DFT results

Q: What does HISS give for near-interfacial H_i defect in an a-HfO₂/a-SiO₂ stack (3.4 Å into the amorphous SiO2 from interface 1, bonded to 1 O at charge +1, bonded to 1 Si at charge -1) (remark: one site in one model; a metastable level in HSE06; the same calculation in HSE06 missed its lab check)?
A: The thermodynamic charge-state transition energy (+1/0) measured from the valence band top of amorphous HfO₂ is 5.89 eV and the thermodynamic charge-state transition energy (0/-1) measured from the valence band top of amorphous HfO₂ is 2.64 eV.

Q: What does TASK give for interstitial H near the interface of amorphous HfO2 on amorphous Al2O3 (5.8 Å into the amorphous HfO2 from interface 1, bonded to 1 O at charge +1, bonded to 3 Hf at charge -1) (remark: one site in one model; a metastable level in HSE06; the H stays a proton, with its electrons on the stack's own atoms; its depth differs with its charge; the same calculation in HSE06 missed its lab check)?
A: The thermodynamic charge-state transition energy (0/-1) measured from the valence band top of amorphous HfO₂ is 2.54 eV.